First-principles data

With optPBE-vdW, we obtain for B replacing C (BC) in CHf2Zn [P63/mmc, No. 194] (1-in-8 replacement) (remark: doubtful: it includes the strain energy of another functional's geometry) a substitution energy of 1.33 eV.
With DFT (PBEsol), we obtain for Zr substituting for Mo in alpha-MoB2 [P6/mmm] (5.56% Zr) a density of states within about 0.4 eV of the Fermi level of 0.474 states/eV per atom.
Calculations on a neutral Mg vacancy (VMg) in MgTe3Zn2 [Cmc21, No. 36] (supercell size: 24 atoms) with r2SCAN meta-GGA (remark: doubtful: the moment doesn't fit the electron count, so bands are partly filled on this k-mesh) yield a net spin moment of the cell of 1.318 μB and a largest spin moment on one atom of 0.187 μB.
Calculations on Zn replacing Bi (ZnBi) in BiSb2ScTe6 [R3m, No. 160] (1-in-4 replacement) with r2SCAN+D3(BJ) yield a lattice constant a of 4.235 Å, a lattice constant c of 61.95 Å, a mean distance from the doped site to its 6 nearest neighbours of 3.311 Å and a change in volume per atom of -1.623 %.
With PET-OMat-S (machine-learned potential), we obtain for AgCu6InNi4Sn4 [C2/m, No. 12] a shear modulus (Hill average) of 28.71 GPa, a Young's modulus (Hill average) of 78.35 GPa, a highest zone-centre vibration of the computed cell of 225.8 cm⁻¹, a Poisson's ratio (Hill average) of 0.365, a longitudinal speed of sound in a polycrystal of 3.886 km/s and a transverse speed of sound in a polycrystal of 1.794 km/s.
Calculations on Ga substituting for Co in V6MnCo [P4/mmm] (1 in 4) with r2SCAN meta-GGA yield a density of states within about 0.4 eV of the Fermi level of 0.945 states/eV per atom.
Calculations on neutral Sb on the P site (SbP) (site 2 of 7) in In8P7Sb [R3m, No. 160] (supercell size: 48 atoms) with HSE06 hybrid DFT yield a calculated gap between filled and empty levels of 0.112 eV.
With DFT (PBEsol), we obtain for the LaOSe2Te(100) surface [P4/nmm, No. 129] (slab thickness = 8.2 Å) a surface energy of 0.66 J/m².
Calculations on the neutral H interstitial (H_i) in CdGeIn2O6 [R3, No. 146] (supercell size: 40 atoms) with r2SCAN meta-GGA yield a largest shift of a host atom of 0.199 Å.
Calculations on Bi substituting for Sb (site 2 of 3) in SbS [P-3m1] (1 in 18) with r2SCAN+D3(BJ) (remark: doubtful: the cells may differ in a second way, such as a distortion that only some of them made, so their differences needn't come from the stated change) yield a substitution energy of -0.55 eV.
Calculations on As3Sc8Se4 [C2/m, No. 12] with DFT (PBEsol) yield a bulk modulus of 85 GPa.
With DFT (PBEsol), we obtain for the (001) surface of rock-salt YSb [Fm-3m] (15.3 Å film) a surface energy of 0.64 J/m².
With DFT (PBEsol), we obtain for a (010) film of Ba2Ag2Sn (about 13 Å thick (on the ordered crystal's own axes)) a work function of 2.82 eV.
With PET-OMat-S (machine-learned potential), we obtain for Mo2P4TaW [P3m1, No. 156] a bulk modulus of 212 GPa.
Calculations on Fe replacing Si (FeSi) (site 1 of 4) in 8H-CSi (doped with 3.12% iron) with HSE06 hybrid DFT yield a lattice constant a of 3.073 Å, a lattice constant c of 20.10 Å, a mean distance from the doped site to its 4 nearest neighbours of 1.895 Å and a change in volume per atom of 0.105 %.
Calculations on Sc2Cu2Bi [P4/mbm] with HISS yield a calculated band gap of 0.00 eV.